bare (100)-oriented TiN relative to amorphous Si₃N₄ with surface group densities of 4.3 nm⁻² for NH₂ and 4.3 nm⁻² for NH, initial uptake of tricarbonyl(1,3-cyclohexadiene)ruthenium after the inhibitor butanethiol (100 Pa; a layer with a one-molecule gap in each cell wherever it stays), precursor at 10 Pa | transition-state theory on optB88-vdW//r2SCAN+rVV10 (no better than guessing on published processes) (remark: r2SCAN+rVV10 missed its lab check on sticking probabilities; first steps on ideal surfaces, not a film's selectivity; one patch of a glass that a learned potential made; the slab has a lower form; this approach missed its lab check on selectivity; uptake on TiN(100) is rough) | log10 of the uptake rate on TiN(100) over that on Si3N4 (150 °C): -16.5 | log10 of the uptake rate on TiN(100) over that on Si3N4 (250 °C): -13.8 | log10 of the uptake rate on TiN(100) over that on Si3N4 (350 °C): -11.9